- trigonal Ba1 O6 Pt1 Te1 in P312, No. 149: r2SCAN formation energy from the elements -1.56 eV/atom
- zinc-blende beryllium selenide in F-43m, No. 216: r²SCAN+rVV10 formation energy from the elements -0.94 eV/atom
- tetragonal P1 Zr3 in P4<sub>2</sub>/n, No. 86: r2SCAN formation energy from the elements -0.94 eV/atom
- orthorhombic Au1 Ca3 in Pnma, No. 62: r2SCAN formation energy from the elements -0.50 eV/atom
- rhombohedral Al7 Cu2 Y3 in R-3m, No. 166: r2SCAN formation energy from the elements -0.54 eV/atom
- chalcopyrite magnesium germanium diphosphide: r²SCAN+rVV10 formation energy from the elements -0.39 eV/atom
- monoclinic Hf1 S6 Zr1 in Pm, No. 6: rev-vdW-DF2 formation energy from the elements -1.31 eV/atom
- triclinic O18 Ra1 V13 in P1, No. 1: r²SCAN+U formation energy from the elements -2.47 eV/atom
- RbLiTe in P4/nmm: HSE06+D3 formation energy from the elements -1.25 eV/atom
- tetragonal Bi2 Ti4 Zn1 in I4/mcm, No. 140: r²SCAN+rVV10 formation energy from the elements -0.28 eV/atom
- ErNiGa4 in Cmcm: r2SCAN formation energy from the elements -0.56 eV/atom
- Ag3Pb in I4/mmm: r2SCAN formation energy from the elements 0.09 eV/atom
- orthorhombic Nb2 Ni5 in Ibam, No. 72: r2SCAN formation energy from the elements -0.20 eV/atom
- tetragonal Ag1 Cu1 Ge1 Hg1 S4 in I-4, No. 82: r2SCAN formation energy from the elements -0.33 eV/atom
- cubic Al1 C1 Mn3 in Pm-3m, No. 221: r2SCAN formation energy from the elements -0.18 eV/atom
- Mg4CdS5 in I-4m2: HSE06 formation energy from the elements -1.41 eV/atom